[harmonic transition-state theory on r²SCAN+rVV10//rev-vdW-DF2] elementary step N2H4* ⟶ NH2NH* + H* on a Ru(0001) surface precovered with 2,4-dimethylpentadienyl (C7H11) at 1.3 nm⁻², 1.59 nm² cell, dmpd: 2,4-dimethylpentadienyl (remark: the same calculation in rev-vdW-DF2 missed its lab check on clean surfaces' barriers; any barrier to entering the layer is left out): log10 of the reactive uptake coefficient at 300 °C, excluding site blocking by the layer = 0.0
[harmonic transition-state theory on RPBE//rev-vdW-DF2] reaction Rh(cod)(Cp)* → Rh(Cp)* + cod* on Rh(111) precovered with 5.1 H per nm², 1.57 nm² cell, cod: 1,5-cyclooctadiene (remark: any barrier to entering the layer is left out; DFT didn't follow the whole path; may be too fast, as any rise to the separated fragments isn't counted): log10 of the reactive uptake coefficient at 300 °C, excluding site blocking by the layer = -22.9
[harmonic transition-state theory on optB88-vdW//rev-vdW-DF2] HI* dissociation into H* and I* on CH2CHCH2-covered Ir(111) (CH2CHCH2 coverage 2.9 nm⁻²), 1.03 nm² cell (remark: the same calculation in rev-vdW-DF2 missed its lab check on clean surfaces' barriers; any barrier to entering the layer is left out; no saddle, as the path falls straight to the products): log10 of the reactive uptake coefficient at 300 °C, excluding site blocking by the layer = 0.0
[harmonic transition-state theory on RPBE//rev-vdW-DF2] CH3OH* → CH3O* + H* on Mo(321) precovered with 1.2 C6H6/nm², 1.67 nm² cell (remark: any barrier to entering the layer is left out): log10 of the reactive uptake coefficient at 300 °C, excluding site blocking by the layer = -3.1